First-principles data

| Crystal | Case | Functional | Remark | Surface excess energy per unit area relative to the parent crystal and gaseous H₂O at 0 K, averaged over both sides [J/m^2] | Formation energy relative to monoclinic P21/c bulk and gas-phase H₂O at 0 K [meV per cation] |
|---|---|---|---|---|---|
| unsupported (111) nanosheet comprising 3 cationic layers of orthorhombic Pca21-ZrO₂ | polar axis ∥ c, double-sided H₂O adsorption at 4 per 46 Å² per face | r2SCAN on r2SCAN+rVV10 geometries | not checked against measurements; includes the effect of the field from its faces' net charge | -0.285 | -85.6 |